Calculated properties

DD-RSH-CAM predicts that K on Zr's site in monoclinic ZrO2 in P21/c has a d$_{NN}$(K–O) at q = -3 of 2.33 Å and a displacement of K from the lattice site in charge state -3 of 0.14 Å.

HSE06 predicts that a K interstitial defect in sinoite (Si$_{2}$ON$_{2}$) (remark: this charge state isn't settled) has a d$_{NN}$(K–O) at q = -1 of 2.45 Å and a d$_{NN}$(K–O) at q = -2 of 2.46 Å.